{"formula": "CsLi3S2", "sg": "No. 164", "xc": "PET-OMAD-S (machine-learned potential)", "bulk modulus B [GPa]": 9}
{"formula": "alpha-germanium telluride", "sg": "No. 160", "case": "(0001) plane strained biaxially by -2%", "xc": "HSE03", "calculated band gap [eV]": 0.23, "expt.": "unstrained GeTe (R3m): optical gap 0.8 eV (crystalline, approximate absorption edge, probably Burstein-shifted above the true gap)"}
{"formula": "BaPbZr2O6", "sg": "No. 123", "xc": "DFT-PBE", "heat of formation [eV per atom]": -2.86}
{"formula": "Th2Sn3Bi3", "sg": "R-3m", "case": "-3% uniaxial strain along [0001]", "xc": "PET-OMat-S (machine-learned potential)", "volume per atom [Å³ per atom]": 28.8}
{"formula": "GeTi2O6", "sg": "No. 21", "xc": "DFT-PBE", "volume per atom [Å³ per atom]": 19.2}
{"formula": "HfZrTiN3", "sg": "No. 44", "case": "uniaxial [100] strain of -1.5%", "xc": "SevenNet-l3i5 (machine-learned potential)", "volume per atom [Å³ per atom]": 11.2}
{"formula": "3C-silicon carbide", "xc": "PBEsol+D3(BJ)", "static dielectric constant ε0": 10.3, "expt.": "static permittivity 9.7 (3C, 300 K)"}
{"formula": "SnSiGe2", "sg": "No. 166", "case": "(0001) plane strained biaxially by +0.75%", "xc": "MACE-MPA-0 (machine-learned potential)", "volume per atom [Å³ per atom]": 25.4}